[HSE06 at r2SCAN's lattice] C in Fd-3m, oxygen-oxygen pair (OC–OC), charge -1, Cs but nearly C2h symmetry: average O–C bond length (2 bonds) for the defect O atom closer to its nearest C = 1.367 Å, avg. O–C separation (2 C neighbours, O of the defect more distant from its closest C) = 1.381 Å